Computed values

aqueous Al-P scission with HF as the etching species (AlCl2(H2O)-PH2 cluster for AlP), 3 further explicit waters, etchant at 1 mol/L, a path on which the metal first binds the new group by DLPNO-CCSD(T)/CBS//B3LYP-D4 plus ωB97M-V/SMD solvation (remark: this method missed its lab check; in ωB97M-V/SMD it lies below a neighboring minimum, so is no barrier from that side; includes the metal's uptake of water; the metal may hold too few waters) => ΔG‡ for Al-P bond cleavage via TS3 measured from the separated reactants at 25 °C -98.6 kJ mol⁻¹